SevenNet-l3i5 (machine-learned potential) run on Hf₂TiSiO₈ [Imm2] (remark: doubtful: the cell and its end members may not have kept one structure) finished: energy of mixing from TiSi3O8 and Hf3TiO8 in the Immm structure = 48.25 meV/atom